DFT results

- TaIr (space group Pmma), (1 0 0) surface, sites: 1: RPA, on RPBE's structures adsorption energy ΔE_ads of H at the random-phase approximation (RPA) level -0.61 eV
- CaTa4O11 (space group P6322), Mo_Ta defect: r2SCAN, against HSE06's band edges donor transition level below the conduction band minimum 2.06 eV, acceptor transition level relative to the valence band maximum 3.71 eV, ionisation energy of the defect's deepest level with respect to the closer band edge 2.06 eV
- Mn4FeAl5 (space group P4/mmm): r²SCAN bulk modulus K 104 GPa
- Ag2HgSiSe4 (space group I-4): r²SCAN calculated Eg 0.69 eV